compound, space group, system, functional, remark, result
Sn₂MnBa₃O₉, P3̄m1, "neutral missing Sn atom, 30-atom simulation cell, with respect to the elemental phases", DFT (PBEsol), -, formation energy 7.66 eV
SnRuSe, P2₁/c, -, hybrid DFT (HSE06), -, calculated band gap 0.00 eV
BiGaCsH, P3m1, "(112̄0) surface, 11.3-Å-thick slab", hybrid DFT (HSE06), -, ionization potential 3.93 eV
Fe₃S₈, R3̄, "neutral missing S atom (3-fold site), 33-atom simulation cell", N12-SX, doubtful, net spin moment of the cell 4 μB; largest spin moment on one atom 0.802 μB
Mg2RhAu, P4/mmm, -, DFT (r2SCAN), -, formation energy -0.59 eV per atom
In5Ga2P2As5, Cm, "Pb substituting for In (site 1 of 5), 1 in 20", DFT (r2SCAN), doubtful, net spin moment of the cell 0.333 μB; largest spin moment on one atom 0.042 μB
RuBa₂H₆, Fm3̄m, "neutral missing Ba atom, 36-atom simulation cell", BLYP, -, net spin moment of the cell 2 μB
FeSrB, P4/nmm, "(100) surface, 9.2-Å-thick slab", HSEsol, doubtful, work function 2.85 eV
SnMo₂V₃, Cmmm, -, DFT (r2SCAN), -, calculated band gap 0.00 eV
MgZn3S4, I-42m, "Sb substituting for S, 1 in 16", DFT (PBEsol), doubtful, net spin moment of the cell 0.331 μB; largest spin moment on one atom 0.082 μB
CdGaSbTe, R3m, "(11-20) surface, 4.4 Å film", hybrid DFT (HSE06), -, surface energy 0.28 J/m²
AlNbHf₂, Cmcm, "neutral H interstitial defect, 32-atom simulation cell, with respect to the elemental phases", SOGGA11, doubtful: it includes the strain energy of another functional's geometry, formation energy 0.01 eV
cesium calcium bromide, Cmcm, "(100) surface, 8.6-Å-thick slab", DFT (PBEsol), -, calculated smallest direct gap 3.555 eV
YCo2In, Pmma, "(001) surface, 7.1 Å film", DFT (r2SCAN), -, net magnetic moment 0.78 μB per atom
TiMo2, P-3m1, "(11-20) surface, 8.8 Å film", DFT (PBEsol), -, work function 4.50 eV
Cu₅NiCo, C2/c, -, MACE-MPA-0 (machine-learned potential), -, shear modulus (Hill average) 57.74 GPa; Young's modulus (Hill average) 152.9 GPa; highest zone-centre vibration of the computed cell 248.0 cm⁻¹; energy of mixing from Co2Cu5 and Ni2Cu5 in the Immm structure 11.32 meV/atom; Poisson's ratio (Hill average) 0.324; longitudinal speed of sound in a polycrystal 5.008 km/s
PbAgCe, P6₃mc, -, DFT (PBEsol), -, density of states within about 0.2 eV of the Fermi level 2.477 states/eV per atom; spin polarisation near the Fermi level 94.61 %; largest spin moment on one atom 0.893 μB
SnAg₂STe₂, Cmc2₁, "(100) surface, 6.6-Å-thick slab", DFT (PBEsol), -, calculated band gap 0.82 eV
Y₂CF₂, P3̄m1, -, DFT (PBEsol), -, formation energy -2.47 eV per atom
MnIn₂AlZn₂S₈, C2/m, -, DFT (r2SCAN), -, volume 19.9 Å³ per atom
zinc metasilicate ilmenite, -, "Rh substitutional on Si, 1/8 substitution", DFT (r2SCAN), -, lattice constant a 4.802 Å; lattice constant c 13.77 Å; mean distance from the doped site to its 6 nearest neighbours 1.975 Å; change in volume per atom 2.290 %
Rh₃CaO₄, Pm3̄n, "F substitutional on O, 1/16 substitution", hybrid DFT (HSE06), -, density of states within about 0.4 eV of the Fermi level 0.378 states/eV per atom
Sn₂ZnBa, Cmcm, "(001) surface, 4.7-Å-thick slab", r²SCAN+SOC, -, work function 3.59 eV
CsPb2Cl5, Immm, "(100) surface, 10.8 Å film", hybrid DFT (HSE06), -, electron affinity 2.62 eV